First-principles data

low-density amorphous structure of InGaZnO4 at 4.75 grams per cubic centimetre, Ga atom (bonded to 4 O; 3.48 Å from the defect) at interstitial H (charge -1; as a hydroxyl; nearest metals Ga at 2.3 Å, In at 2.6 Å, Zn at 3.0 Å, Ga at 3.1 Å and In at 3.1 Å) by r2SCAN (remark: such values missed their lab check; a learned potential made the glass; metals trap two of the electrons, and in HSE06 such forms are almost never as stable as charge +1) -> ⁷¹Ga NMR quadrupolar coupling parameter C_Q -4.0 MHz, quadrupolar asymmetry parameter ηQ 0.74